First-principles data

Crystal & System & Method & Remark & Mean ICOHP of the intact back bonds to Ag before the modification (surface Ag bonded to 1 Br of the added atoms) [eV] & Mean ICOHP of the intact back bonds to Ag after the modification (surface Ag bonded to 1 Br of the added atoms) [eV] \\
\hline
silver (111) surface, bare before adsorption, with 13.9 × 10¹⁴ Br atoms/cm² adsorbed & lateral cell area of 0.86 nm² & r²SCAN+rVV10 & a rebuilt layer, which a real surface needn't reach; from a provisional projection & -0.60 & -0.62 \\